amorphous InGaZnO4 with 6.9 OH per nm², etch step HBr(g) → Br (on 1 Ga) + H (on 1 O) (HBr splitting its H-Br bond, starting over Zn and O), 1.16 nm² cell by r2SCAN+rVV10 (remark: not checked against measurements; one patch of a glass that a learned potential made; other bonds change too; the surface is metastable, as it has a lower form) → energy of the same dissociation (from the separated reactants to its lowest product found, which may be bonded otherwise than in the equation) -1.92 eV
bare anatase TiO2(101), etch step *TiF + HF(g) → *TiF-F + H (on 1 O) (HF splitting its H-F bond; once the site has reacted with 1 HF), 1.16 nm² cell by ωB97M-V//r2SCAN+rVV10 (remark: not checked against measurements; other bonds change too) → energy of the same dissociation (from the separated reactants to its lowest product found, which may be bonded otherwise than in the equation) 0.03 eV